## an extra O atom in amorphous Ti42C17N41, mean over cells
r²SCAN on a learned potential's geometries results
remark: a learned potential made the glass; too high, as those sites weren't relaxed in DFT
median energy of the non-lowest sites above the most stable: 3.83 eV

## AlN (aluminum nitride), substitutional zirconium impurity at the aluminum site, charge 0, spin 1/2, about Cs symmetry, nucleus: N with 3 Al at 1.85 to 1.87 Å and 1 Zr at 2.13 Å, 2.13 Å from the atom with the most spin
HSE results
nitrogen-14 hyperfine interaction tensor eigenvalue closest to zero: -2.47 MHz
¹⁴N principal hyperfine coupling constant (middle by magnitude): -2.72 MHz
largest-magnitude principal component of the nitrogen-14 hyperfine interaction: 3.73 MHz
core spin-polarisation contribution to the ¹⁴N Fermi contact term: -1.10 MHz

## clean β-Si3N4(0001) surface, band of the antisymmetric C-H stretch of CH3 bonded to N (the 3rd highest in wavenumber of 3 such; one mode per cell) at the reacting site after the step SiMe3(NMe2) → SiMe3* + NMe2*, supercell cross-section 1.5 nm²
rev-vdW-DF2 results
remark: such values missed their lab check in r2SCAN+rVV10; the product may have lower forms
band position (harmonic approximation): 2942 1/cm

## 3C-SiC [F-43m, #216], substitutional scandium impurity at the silicon site, M_tot = 1 μ_B at q = 0, M_tot = 0 μ_B at q = -1
HISS results
remark: such barriers missed their lab check, and real ones can be far lower
height of the crossing point above the initial-state minimum in the configuration coordinate diagram, electron capture at q = 0: 0.87 eV
non-radiative electron-capture barrier by Marcus theory, starting from charge state 0: 0.90 eV
Marcus hole-capture barrier, q = -1: 0.03 eV

## a single Ge adatom on Ti(0001)
GGA-PBEsol results
remark: not checked against measurements; the program warned about an electronic state
energy of adsorption from the free atom (negative for stable adsorption): -5.033 eV

## GaAl7N8 (gallium aluminum nitride) [Cm, #8], substitutional niobium impurity at the aluminum site, ordered alloy, 4-fold N-coordinated 4b site, mean host bond length 1.89 Å, pure-element chemical potentials
rev-vdW-DF2 with HSE06 band edges results
remark: not checked against measurements
formation energy with the Fermi level at midgap: 3.06 eV
equilibrium charge state for a mid-gap Fermi level: 2 e

## sapphire (Al2O3), hydrogen–gallium complex (H_i–Ga_Al), charge 0, spin 1/2, about C3 symmetry, nucleus: Al with 6 O at 1.85 to 1.98 Å, 3.67 Å from the atom with the most spin, mean of 3 alike, the higher in isotropic coupling's size of 2 such
HSE results
remark: this charge is never the stable one
²⁷Al quadrupolar coupling constant: 2.21 MHz
η_EFG: 0.36
spin density integrated over the atom's Voronoi cell: 0.002 electrons
Ns↑ − Ns↓ in the atom's PAW sphere: 0.001 electrons
PAW-sphere p spin population of the atom: 0.001 electrons

## amorphous ternary oxide containing gallium and zinc in a mole ratio of 1 to 5, Ga atom (bonded to 4 O; to 5 O without the defect; 2.47 Å from the defect) at an O vacancy with one H 2.6 Å away (charge -1; as H on metal; the missing O was bonded to 1 Ga and 2 Zn; the metals nearest to the vacant site are Zn at 1.4 Å, Zn at 1.5 Å, Zn at 1.8 Å, Ga at 2.5 Å and Zn at 2.9 Å)
LAK on r²SCAN geometries results
remark: such values missed their lab check; a learned potential made the glass; it may ionize in a larger cell; metals trap two of the electrons, and in HSE06 such forms are almost never as stable as charge +1
⁷¹Ga QCC (C_Q): 16.7 MHz

## SiF2CH3* → CH3* + SiF2* step on the Ni/Si-terminated NiSi(010) slab (bulk axes ordered b < a < c)
rev-vdW-DF2 results
remark: this method missed its lab check
forward activation barrier from the adsorbed reactant: 0.87 eV

## GeH(SiH3)(OH)–SiH3 + H3O⁺(aq) (Ge–Si acid hydrolysis, SiGe cluster model), direct mechanism with no adduct intermediate, 3 additional explicit waters, etchant concentration 1 mol/L
ωB97M-V/SMD//B3LYP-D4 results
remark: this method missed its lab check; probably too high, as the hydronium must stay beside the bond
Gibbs free energy of association of the separated reactants into the reactant complex at 25 °C: 20.6 kJ mol⁻¹
Gibbs free energy of the product complex relative to the separated reactants at 25 °C: 7.6 kJ mol⁻¹

## HfSiO4 [I41/amd], P on Si's site next to Si on Hf's site, charge +1, atom: O with 1 P at 1.51 Å and 1 Hf at 2.10 Å, 1.5 Å from the defect
HSE06 ΔSCF on r²SCAN geometries results
remark: such values missed their lab check
EB(O 1s) − EB(O 1s, perfect crystal): 0.64 eV

## In3AlAs4 (indium aluminum arsenide) [P-43m, #215], substitutional rhodium impurity at the aluminum site, ordered phase of the alloy
HSE results
remark: a charge may not be stable
maximum stable charge state, q_max: 2 e

## (111)-oriented polar orthorhombic ZrO2 (space group Pca2_1) between short-circuited (0001)-oriented ruthenium electrodes, 6 cation planes thick, hcp Ru strained to fit the film, abrupt single-domain model, polarization counted from cubic fluorite, with 1/2 H added for each outermost cation at its top interface, polarized toward the top interface
LDA on r²SCAN+rVV10 geometries results
remark: the same calculation in HSE06 missed its lab check
φBn at the interface where P points from the electrode into the film: 1.34 eV
electron injection barrier at the electrode to which the polarization points: 1.42 eV
φBp at the interface where P points from the electrode into the film: 2.46 eV
Φp (P pointing toward the interface): 2.38 eV

## In-Ga-Zn oxide (amorphous, 1:4:1 metal atomic ratio), O atom (bonded to 2 Ga and 1 Zn; 3.29 Å from the defect) at interstitial H (charge -1; as H on metal; nearest metals Ga at 1.6 Å, Zn at 1.8 Å, Ga at 2.8 Å, Ga at 2.9 Å and Ga at 3.0 Å)
LAK on r²SCAN geometries results
remark: such values missed their lab check; a learned potential made the glass; usually not the lowest form at this charge
oxygen-17 quadrupolar coupling C_Q: 4.57 MHz

## CdSe (cadmium selenide) [F-43m, #216], (111) surface plane, Cd termination, Se site 0.61 Å deeper than the outermost atom, 21.2 Å slab with Se-terminated back face, cleaved at a 2.65 Å interplanar gap, geometry optimized with 1×1 periodicity
r²SCAN results
remark: may depend on the slab's thickness
atomic displacement along the outward surface normal from the bulk-truncated position: 0.12 Å
in-plane displacement from the bulk position: 0.00 Å
net Bader charge: -0.77 e
closest Se-Cd contact: 2.575 Å

## α-cristobalite SiO2(101) with 2.4 OSiMe3 and 2.4 OH per nm², C atom (in a molecule with no bond to the surface; bonded to 3 H and C; one of 2 alike) of intact adsorbed ZnEt2, coverage 0.61 per nm²
HSE06 ΔSCF on r²SCAN+rVV10 geometries results
remark: not checked against measurements; one of several forms of this termination
C 1s binding energy shift vs. C bonded to 3 H and C in gas-phase DEZ: -1.39 eV

## oxygen loss from adsorbed HCHO (HCHO* → CH2* + O*) on the Ir(111) slab carrying 1.9 preadsorbed C5H4Me groups per nm², cell cross-section 1.61 nm^2
harmonic transition-state theory on r²SCAN+rVV10//rev-vdW-DF2 results
remark: the same calculation in rev-vdW-DF2 missed its lab check on clean surfaces' barriers; an adsorbed state may be short-lived
common logarithm of the rate constant of the back reaction in s⁻¹ per site, at 300 °C and unit coverages: 1.8

## MgZn7Se8 (magnesium zinc selenide) [F-43m, #216], substitutional silver impurity at the zinc site, ordered-alloy cell, site 4b, Se coordination number 4, mean interatomic distance to these Se atoms 2.47 Å
HSE results
remark: less sure for a partly filled d or f shell; the host's gap may be too narrow
E(0/-1) - E_VBM: 0.57 eV
E_CBM - E(0/-1): 1.92 eV

## gas-phase protolysis WH2Cp2 + PH3 → WH2(PH2)Cp + CpH
r²SCAN-D4//ωB97X-D3(BJ) results
remark: the same calculation in ωB97M-V missed its lab check on activation energies
enthalpy of the singlet transition state for step 1 of 2 relative to the separated reactants at 298 K: 148.6 kJ mol⁻¹

## an extra Cr atom in hydrogenated amorphous silicon nitride (SiN:H) with 20% H, charge +2, Fermi level at mid-gap, mean over cells' lowest sites
r²SCAN results
remark: not checked against measurements; the glass is a bond-switching model; the guest binds to a flaw of the glass in some cells
solution energy referenced to bulk Cr: 2.04 eV
incorporation energy relative to an isolated Cr atom: -1.45 eV

## (Al, P):Hf0.5Zr0.5O2, antipolar orthorhombic Pbca, Al/(all cations) = 6.25%, P/(all cations) = 6.25%, unstressed, disorder represented by a single Hf14Zr14Al2P2O64 quasirandom cell
r²SCAN results
remark: not checked against measurements
shortest pseudocubic lattice parameter: 5.035 Å
intermediate axis length of the pseudocubic unit cell: 5.088 Å
maximum pseudocubic lattice parameter: 5.181 Å

## bilayer of α-In2Se3-type Al2Se3 (fourfold side up) on α-In2Se3-type Al2Se3 (fourfold side down) in AbBcA CaBbC stacking, stacking listed bottom to top, anions in uppercase
HSE06-D3(BJ) on r²SCAN+rVV10 geometries results
remark: not checked against measurements; sensitive to the layer spacing, which this method didn't relax
energy relative to the AbBcA BcAaB stacking: 8.98 meV per unit cell

## threefold-coordinated Si atom with one dangling bond and three Si neighbours, near the interface between HfO2 and Si(001), 0.6 Å into the Si from interface 1, the upper (001) face of Si against HfO2, total charge -1, reaction: Si-H → H in one of that atom's back bonds
HSE06 + transition-state theory with a kT/h prefactor results
remark: one path at one site in one model; a carrier stays in the bands, so the reacting atoms have another charge; this method missed its lab check
log10 of the zero-point-energy-corrected forward reaction frequency in Hz (s⁻¹) at 125 °C: -5.5
log10 of the zero-point-energy-corrected forward reaction frequency in Hz (s⁻¹) at 400 °C: 2.2

## amorphous ternary oxide containing indium and gallium in a mole ratio of 1 to 2, O atom (bonded to 2 In and 1 Ga; 3.81 Å from the defect) at interstitial H (charge +1; as a hydroxyl; nearest metals Ga at 2.5 Å, In at 2.6 Å, Ga at 2.7 Å, Ga at 2.8 Å and In at 3.2 Å)
HSE06 on r²SCAN geometries results
remark: such values missed their lab check; a learned potential made the glass
oxygen-17 quadrupolar coupling C_Q: -3.80 MHz